Computed values

## W<sub>4</sub>ZrN<sub>5</sub> (I4/m), external pressure of 3 GPa
r2SCAN results
calculated bandgap: 0.00 eV

## C15 yttrium dialuminide, (001)-plane biaxial strain: +1%, cell clamped out of plane
r2SCAN results
calculated bandgap: 0.00 eV
experiment: unstrained YAl2 (Fd-3m): band gap 0 eV (a metal, no gap)

## ordered Hf<sub>0.5</sub>Ti<sub>0.5</sub>O<sub>2</sub> (P2<sub>1</sub>/c)
PBE+U results
calculated bandgap: 2.54 eV
experiment: Hf0.5Ti0.5O2 (orthorhombic, Pbcn): optical gap 3.42 eV (nanostructure, nanocrystalline sputtered film, allowed indirect transition, optical transmission)

## ReO3-type tungstia, (001)-plane biaxial strain: +2.4%, cell clamped out of plane
GW (G₀W₀@LDA) results
calculated bandgap: 0.99 eV
experiment: unstrained WO3 (P21/c): band gap 2.7 eV